Simulation summary

ordered Mo0.5W0.5 (P3m1, no. 156), same cell size and shape as TiW by r²SCAN → mean nearest-neighbour distance 2.799 Å, mean bond length between the Mo site and its 12 nearest neighbours 2.867 Å